Computed values

Q: What does r2SCAN+rVV10 give for an adatom of Au on free-standing monolayer WSi2N4?
A: The ground-state charge for electron chemical potential at midgap is -1 e.